DFT results

Within DFT (PBE), the (110) surface of ZrSiO4 (I41/amd) (4.6 Å film) is found to have an EA of 3.7 eV.

The (110) facet of CsCl-type RbI (Pm-3m) (slab thickness = 18.5 Å) was studied in PBE+D4, where its EA equals 1.7 eV. Experiment gives RbI (Fm-3m) an electron affinity of 1.2 eV.

An ultrathin sheet of MoPtS3Se (Pm) (1-layer slab) was studied in r²SCAN+rVV10 (remark: doubtful), where its EA equals 5.5 eV.

Within DFT (PBE), the (11-20) facet of LuScO3 (lutetium scandium oxide) (P3m1) (slab thickness = 6.9 Å) is found to have an EA of 1.6 eV.

Within HSE06 hybrid DFT, a film, in (001) orientation, of Al2Si2O7 (approximately 9 Å thick, indexed in the ordered unit cell, with In on the outermost Al sites) is found to have an EA of 2.4 eV.

A sheet of Ga3Te2Se (Cm) (2 layers) was studied in PBE+D3(BJ), where its EA equals 3.7 eV.

The (110) facet of chalcopyrite GaP0.5As0.5 (slab thickness = 9.8 Å) was studied in r2SCAN meta-GGA, where its EA equals 4.3 eV.

Within DFT (PBEsol), the (001) facet of Li9Bi2Sb (lithium bismuth antimonide) (Immm) (slab thickness = 21.0 Å) is found to have an EA of 3.3 eV.

Within DFT (PBEsol), the (11-20) facet of ordered ZnS0.6Se0.4 (R3m) (slab thickness = 3.9 Å) is found to have an EA of 3.2 eV.

The (11-20) surface of HgZnS2 (P3m1) (6.0 Å film) was studied in HSE06@PBE, where its EA equals 4.0 eV.

Within DFT (PBEsol), the (100) facet of tetragonal SrHfO3 (I4/mcm) (slab thickness = 8.6 Å) is found to have an EA of 2.3 eV.

An ultrathin sheet of ordered In0.5Ga0.5Se0.5Te0.5 (P3m1) (thickness of 4 layers) was studied in PBEsol+D3(BJ) (remark: doubtful), where its EA equals 4.4 eV.

Within rev-vdW-DF2, the (001) surface of karrooite (MgTi2O5) (Cmcm) (10.1 Å film) is found to have an EA of 4.3 eV.

An ultrathin sheet of ordered PtS0.5Se1.5 was studied in TPSS (remark: doubtful), where its EA equals 4.5 eV.

Within MS2, the (100) facet of ordered Ga0.8Al0.2P0.8As0.2 (Imm2) (slab thickness = 7.8 Å) is found to have an EA of 4.2 eV.

An ultrathin sheet of ordered BiSbSe0.5S0.5Te2 was studied in DFT (PBEsol) (remark: doubtful), where its EA equals 5.0 eV.

The (11-20) facet of ScInAlN3 (scandium indium aluminum nitride) (P3m1) (slab thickness = 6.3 Å) was studied in DFT (PBE), where its EA equals 4.3 eV.

Within PW91, the (10-10) surface of w-BN (P63mc) (8.8 Å film) is found to have an EA of 2.6 eV. Experimentally, BN (cubic, F-43m) has an electron affinity of -0.3 eV.

Within HSE06 hybrid DFT, the (11-20) facet of InGaZnO4 (indium gallium zinc oxide) (R3m) (slab thickness = 4.9 Å) is found to have an EA of 4.0 eV.

The (110) surface of beta-HgS (F-43m) (4.2 Å film) was studied in DFT (PBEsol), where its EA equals 4.3 eV.

Within WC, the (0001) surface of HfC (P63/mmc) (9.3 Å film) is found to have an EA of 3.6 eV.

The (111) facet of Li2O (lithium oxide) (Fm-3m) (slab thickness = 16.0 Å) was studied in r2SCAN meta-GGA, where its EA equals 0.7 eV.

The (11-20) facet of InGaAlP3 (indium gallium aluminum phosphide) (P3m1) (slab thickness = 4.0 Å) was studied in PBE+D3, where its EA equals 3.7 eV.

The (100) facet of Cd2ZnS2Se (Imm2) (slab thickness = 8.1 Å) was studied in HSE06 hybrid DFT, where its EA equals 3.7 eV.